Simulation summary

When orthorhombic Li<sub>2</sub>Mg<sub>11</sub>Cd<sub>4</sub>Ge<sub>2</sub>Te<sub>18</sub> (C222, #21) is calculated with DFT (r2SCAN), the bulk modulus is 36 GPa.
We ran DFT (r2SCAN) on hexagonal LaTa<sub>7</sub>O<sub>19</sub> (P-6c2, #188) and found that its bulk modulus is 201 GPa.
When tetragonal SrSnBi<sub>2</sub> (P4/mmm, #123) is calculated with r²SCAN+rVV10, the bulk modulus is 47 GPa.
We ran DFT (r2SCAN) on orthorhombic Sc<sub>2</sub>IF<sub>5</sub> (Cmmm, #65) and found that its bulk modulus is 47 GPa.